Task: estimate the r2SCAN result for Ru substituting for Al at the coincidence interface of Al-terminated θ-CuAl2(001) with Ti(0001) (solute coverage 1 atom per 1.08 nm², 3:15 coincidence cell, 15° rotation, Ti strained 0.1% and -3.6%) (remark: not checked against measurements; an idealized interface, with no sites tried inside the Ti; the partner has distorted; the host has moments that may be an artifact; the interface was relaxed in a higher electronic state; the conductor would break within itself first; the fracture surfaces are metastable).
Answer: free-surface segregation energy from a substitutional site in bulk CuAl2 (negative if bound) (solute on the CuAl2 fracture surface) -0.32 eV